[DFT (PBE)] ordered In₀.₅GaAl₀.₅O₃ [R3], Pb_{In} center, 1 out of 4: net magnetic moment of the simulation cell (spin only) = 0.926 Bohr magnetons, largest on-site spin moment = 0.225 Bohr magnetons
[WC] GeSi₅ [P3m1], In_{Si} center (site 4 of 10), In doping level: 10% (remark: doubtful): net magnetic moment of the simulation cell (spin only) = 0.319 Bohr magnetons, largest on-site spin moment = 0.077 Bohr magnetons
[mBJ] Mo₂WS₆ [Cm], Bi_{Mo} center (site 2 of 2), 1 out of 6 (remark: doubtful: the moment doesn't fit the electron count, so bands are partly filled on this k-mesh): net magnetic moment of the simulation cell (spin only) = 0.800 Bohr magnetons, largest on-site spin moment = 0.147 Bohr magnetons
[revPBE+D3(BJ)] sinoite (disilicon dinitride oxide), neutral Vac_{Si} center, supercell size: 30 atoms: net magnetic moment of the simulation cell (spin only) = 4 Bohr magnetons, largest on-site spin moment = 0.953 Bohr magnetons
[DFT (PBE)] Cd3ZnS4 [P-43m], neutral Cd vacancy, 32-atom cell (remark: doubtful: the moment doesn't fit the electron count, so bands are partly filled on this k-mesh): net magnetic moment of the simulation cell (spin only) = 0.889 Bohr magnetons, largest on-site spin moment = 0.100 Bohr magnetons
[DFT (PBEsol)] vacancy-ordered double perovskite Cs2PtBr6 [Fm-3m], In substituting for Pt, 1 in 4 (remark: doubtful): net magnetic moment of the simulation cell (spin only) = 0.475 Bohr magnetons, largest on-site spin moment = 0.031 Bohr magnetons
[RPBE] Al3Ga2N5 [R-3m], Mg substituting for Ga, 25% Mg (remark: doubtful): net magnetic moment of the simulation cell (spin only) = 0.115 Bohr magnetons, largest on-site spin moment = 0.068 Bohr magnetons
[LAK] ZnCa₄O₅ [I4/m], Ga_{Ca} center, Ga doping level: 8.33%: net magnetic moment of the simulation cell (spin only) = 1 Bohr magnetons, largest on-site spin moment = 0.342 Bohr magnetons
[DFT (r2SCAN)] CoKO₂ [Cmme], Sn_{Co} center, 1 out of 8 (remark: doubtful: the moment doesn't fit the electron count, so bands are partly filled on this k-mesh): net magnetic moment of the simulation cell (spin only) = 3.61 Bohr magnetons, largest on-site spin moment = 2.576 Bohr magnetons
[DFT (LDA)] boron nitride [P6̄m2], S_{N} center (site 1 of 2), 1 out of 18 (remark: doubtful: the cell's symmetry or starting geometry may have kept it from a lower structure): net magnetic moment of the simulation cell (spin only) = 0.312 Bohr magnetons, largest on-site spin moment = 0.013 Bohr magnetons
[WC] Cd5S3Se2 [Cm], Bi substituting for Se (site 2 of 2), 25% Bi (remark: doubtful): net magnetic moment of the simulation cell (spin only) = 0.197 Bohr magnetons, largest on-site spin moment = 0.037 Bohr magnetons
[hybrid DFT (HSE06)] ordered WSe₁.₂₅Te₀.₇₅ [P3m1], Sb_{Se} center (site 3 of 5), 1 out of 15 (remark: doubtful): net magnetic moment of the simulation cell (spin only) = 0.499 Bohr magnetons, largest on-site spin moment = 0.133 Bohr magnetons
[DFT (PBE)] PdScSb [Imm2], Au_{Pd} center, +0.75% biaxial strain in the (110) plane (indexed on the ordered cell), 1 in 8 (remark: doubtful): net magnetic moment of the simulation cell (spin only) = 0.000 Bohr magnetons, largest on-site spin moment = 0.000 Bohr magnetons
[DFT (PBEsol)] ordered In₀.₅Ga₀.₅S, Cd_{Ga} center in a sheet, 1 out of 9: net magnetic moment of the simulation cell (spin only) = 1 Bohr magnetons, largest on-site spin moment = 0.075 Bohr magnetons
[PBE+D3] Al₆Te₂SSe₃, Sb_{Se} center (site 2 of 2) in a sheet, 1 out of 9: net magnetic moment of the simulation cell (spin only) = 1 Bohr magnetons, largest on-site spin moment = 0.602 Bohr magnetons
[DFT (PBEsol)] ordered Ga₀.₅Al₀.₅N [Cm], neutral Alᵢ center, supercell size: 36 atoms (remark: doubtful): net magnetic moment of the simulation cell (spin only) = 0.000 Bohr magnetons, largest on-site spin moment = 0.000 Bohr magnetons
[WC] SbFeO₃ [R3c], Zn_{Sb} center, 1 out of 6 (remark: doubtful): net magnetic moment of the simulation cell (spin only) = 0.124 Bohr magnetons, largest on-site spin moment = 3.624 Bohr magnetons
[DFT (r2SCAN)] Nb₂YLaO₈ [C2], neutral Nbᵢ center, supercell size: 24 atoms: net magnetic moment of the simulation cell (spin only) = 1 Bohr magnetons, largest on-site spin moment = 0.200 Bohr magnetons
[PBE+D3] Sn₃PbO₈ [Cmmm], neutral Vac_{Sn} center (site 1 of 2), supercell size: 24 atoms: net magnetic moment of the simulation cell (spin only) = 4 Bohr magnetons, largest on-site spin moment = 0.592 Bohr magnetons
[PBE+D3(BJ)] ordered Hf₀.₅Zr₀.₅S₁.₅Se₀.₅ [P3m1], Cl_{S} center (site 3 of 3), 1 out of 12 (remark: doubtful): net magnetic moment of the simulation cell (spin only) = 0.078 Bohr magnetons, largest on-site spin moment = 0.011 Bohr magnetons
[revPBE] Sn₃S₂Se₄ [P3m1], Cl_{S} center (site 2 of 2), Cl doping level: 25% (remark: doubtful): net magnetic moment of the simulation cell (spin only) = 0.278 Bohr magnetons, largest on-site spin moment = 0.060 Bohr magnetons
[DFT (PBEsol)] ordered LiTa₀.₅Nb₀.₅O₃ [R3], Hf_{Nb} center, 1 out of 4: net magnetic moment of the simulation cell (spin only) = 0.998 Bohr magnetons, largest on-site spin moment = 0.075 Bohr magnetons
[DFT (PBE)] RuGeS [Pmn2₁], Mn_{Ru} center, Mn doping level: 25%: net magnetic moment of the simulation cell (spin only) = 1 Bohr magnetons, largest on-site spin moment = 1.284 Bohr magnetons
[DFT (PBEsol)] CoVSi [F4̄3m], neutral vanadium antisite on the Co site, supercell size: 24 atoms (remark: doubtful: the moment doesn't fit the electron count, so bands are partly filled on this k-mesh): net magnetic moment of the simulation cell (spin only) = 3.474 Bohr magnetons, largest on-site spin moment = 0.910 Bohr magnetons